Crystal, Space group, Case, Method, Remark, Result, experimental value
(010)-oriented GeSiN2O surface, No. 8, 9.0 Å film, HSE03, -, theoretical smallest direct gap 2.902 eV, -
BiSbI6, No. 148, -, PET-OMat-S+D3(BJ) (machine-learned potential), -, formation energy -0.73 eV per atom, -
Mo2SSe3, No. 11, "two-dimensional crystal, 2 layers", vdW-DF, doubtful, mean electron effective mass 0.99 electron masses, -
ZnGa2S4, I-42m, "(101) surface, 9.3 Å film", r²SCAN, -, surface energy 0.63 J/m², -
Y2CO, R-3m, "(10-10) surface, 6.0 Å film", GGA-PBE, -, work function 3.41 eV, -
(110)-oriented zinc-blende InSb surface, No. 216, 9.3 Å film, DFT-LDA, -, electron affinity 3.93 eV, "electron affinity 4.59 eV (single crystal, (110) face, photoelectric threshold minus gap)"
Si7C, No. 215, -, GFN1-xTB (tight binding), -, volume 18.9 Å³ per atom, -
GaAl4Sb5, No. 8, -, r²SCAN, -, lattice constant a 7.553 Å; lattice constant b 21.81 Å; lattice constant c 4.361 Å, -
(11-20)-oriented CoCuSn2 surface, No. 164, 4.0 Å film, PET-OMat-S (machine-learned potential), -, surface energy 0.96 J/m², -
InGa3Al2As6, No. 6, -, r²SCAN+D3(BJ), -, theoretical band gap 1.03 eV, -
(001)-oriented face-centered cubic Pd surface, -, 13.8 Å film, GGA-PBE, -, mean distance to the nearest neighbour 2.775 Å; distance between the film's outermost nuclei 11.76 Å; shortest distance between two atoms 2.767 Å, -
SnGeF4, No. 20, -, GGA-PBE, -, volume 19.3 Å³ per atom, -
TiTa3C4, Pmmm, "Hf substituting for Ta (site 2 of 2), 1 in 12", PET-OMat-S (machine-learned potential), -, substitution energy -0.78 eV, -
IrPdGe, P4/nmm, "(100) surface, 3.9 Å film", GGA-PBEsol, -, work function 5.06 eV, -
Pb3ZrTi2O9, Pmm2, "neutral Pb vacancy (site 2 of 2), 30-atom cell", HSE, -, theoretical widest gap near the Fermi level 2.240 eV; theoretical gap between filled and empty levels 1.758 eV, -
(100)-oriented TaNbCN surface, No. 44, 6.0 Å film, GGA-PBEsol, doubtful: it includes the strain energy of another functional's geometry, surface energy 3.11 J/m², -
Cs2PdCl4, No. 123, "neutral palladium vacancy (V_Pd), 28-atom cell, from the pure elements", PET-OMat-S (machine-learned potential), -, formation energy 3.28 eV, -
Sn4S3Se5, Cm, -, PBE+D3(BJ), -, lattice constant a 24.62 Å; lattice constant b 3.777 Å; lattice constant c 6.536 Å; β of the conventional cell 105.3 °, -
Ga4Te3Se, No. 156, -, PBE+D3(BJ), -, lattice constant a 4.008 Å; lattice constant c 16.46 Å; density 5.371 g/cm³; mean distance to the nearest neighbour 2.536 Å; mean distance from Se to its 3 nearest neighbours 2.548 Å, -
MnFeTe2, No. 164, -, RPBE, -, theoretical band gap 0.00 eV, -
B2 AlPt, Pm-3m, "(110) surface, 13.0 Å film", GGA-PBEsol, -, work function 4.85 eV, -
(110)-oriented NbRu2Al surface, No. 123, 4.3 Å film, CHGNet 0.3.0 (machine-learned potential), -, surface energy 1.29 J/m², -
TaW2MoS8, No. 25, "phosphorus incorporated on the sulfur sublattice (P_S) (next to 2 Ta and 1 W), 1 in 16", r²SCAN+D3(BJ), -, density of states within about 0.4 eV of the Fermi level 0.230 states/eV per atom, -
TaMoCo6, No. 123, "rhenium incorporated on the molybdenum sublattice (Re_Mo), 1 in 4", GGA-PBE, -, density of states within about 0.4 eV of the Fermi level 0.890 states/eV per atom; spin polarisation near the Fermi level -9.32 %; largest spin moment on one atom 0.345 μB, -
Ge3Si3N8, R3, "B substituting for Si, 1 in 6", GGA-PBEsol, doubtful, net spin moment of the cell 0.000 μB; largest spin moment on one atom 0.000 μB, -
RbNaH2O2, No. 6, "nitrogen incorporated on the oxygen sublattice (N_O) (6-fold site), 1 in 12", HSE06@PBE, -, theoretical gap between filled and empty levels 2.922 eV; net spin moment of the cell 1 μB; largest spin moment on one atom 0.311 μB, -
(100)-oriented AgCuAl surface, No. 107, 14.2 Å film, r²SCAN, -, surface energy 1.46 J/m², -
(001)-oriented CoCu surface, No. 10, 18.2 Å film, GGA-PBE, doubtful: it includes the strain energy of another functional's geometry, surface energy 2.03 J/m², -
Ge2STe, R3m, "(11-20) surface, 10.0 Å film", HSE06@PBE, -, electron affinity 3.96 eV, -
(100)-oriented Ga2AlAsSb2 surface, No. 44, 8.6 Å film, GGA-PBE, -, mean distance to the nearest neighbour 2.580 Å; distance between the film's outermost nuclei 7.112 Å; shortest distance between two atoms 2.454 Å, -
(110)-oriented Heusler VMn2Al surface, -, 8.2 Å film, r²SCAN+rVV10, doubtful, net magnetic moment 0.99 μB per atom, -
IrRhNiAl3, No. 99, -, PET-OMat-S (machine-learned potential), -, shear modulus (Hill average) 86.07 GPa; Young's modulus (Hill average) 224.4 GPa; elastic constant C11 287.1 GPa; elastic constant C12 126.2 GPa; elastic constant C13 161.8 GPa; elastic constant C33 237.5 GPa, -